{"compound": "Ca3Si8P14", "space_group": "P21/c", "system": "(100) surface, ending in P over P, P and 2 Si, from the bulk band edges", "method": "r²SCAN", "ionization energy [eV]": 5.24}
{"compound": "LuTiO3 (100) surface", "space_group": "Pnma, #62", "system": "terminated by 2 O, with Lu beneath, from the bulk band edges", "method": "HSE", "ionization energy [eV]": 3.87}